First-principles data

Cd3Mg2S3Se2 [Imm2, No. 44], uniaxially strained by +0.5% along [001]; HSE; calculated Eg^dir: 2.352 eV; elastic strain energy: 0.039 meV atom⁻¹; uniaxial normal stress (compression negative): 0.139 GPa
SnCdSSe [P2/m], -2.4% biaxial strain in the (001) plane; LDA; volume per atom: 21.8 Å³/atom
Pt2S2Se4V [P3m1, No. 156], AFM, alternating (10-10) planes; r2SCAN+D3(BJ); electronic DOS in a window of about ±0.4 eV centered on the Fermi energy: 0.317 states/eV per atom; largest single-site spin moment (m_max): 1.427 μ_B; ΔE with respect to the FM-initialized state: 45.26 meV per V atom
CoPt2W [Cmcm, No. 63]; EAM (force field); volume per atom: 14.6 Å³/atom
Pt5Ru3 [Cmmm, No. 65], lattice parameters set to Ru3Ni5 values; LDA; electronic DOS in a window of about ±0.2 eV centered on the Fermi energy: 0.931 states/eV per atom
CMn2 [P-3m1, No. 164]; AM05; magnetic moment: 1.17 μ_B/atom
Pb2S4SeZn3 [I-4m2, No. 119]; GGA-PBEsol; volume per atom: 24.6 Å³/atom
CrAu3 [I4/mmm]; PET-OMat-S (machine-learned potential); VRH shear modulus G: 27.99 GPa; E_Hill: 76.40 GPa; Poisson's ratio from the Hill-averaged bulk and shear moduli: 0.365; longitudinal sound speed in the polycrystalline material: 2.910 km/s; transverse acoustic velocity vT in polycrystalline form: 1.343 km/s; elastic-constant Debye temperature TD: 174.5 K
Se3Ta2 [P2_1/m, No. 11], -1.5% biaxial strain parallel to (100); AM05; electronic DOS in a window of about ±0.2 eV centered on the Fermi energy: 0.389 states/eV per atom
InLiPtZr [P4/nmm, No. 129]; MACE-MPA-0 (machine-learned potential); lowest zone-center optical phonon frequency (negative if imaginary): 33.29 cm-1
NiRu3 [Pmm2, No. 25]; rev-vdW-DF2; volume per atom: 13.0 Å³/atom
SnReF6 [R-3]; vdW-DF (remark: doubtful: it includes the strain energy of another functional's geometry); formation enthalpy: -2.40 eV/atom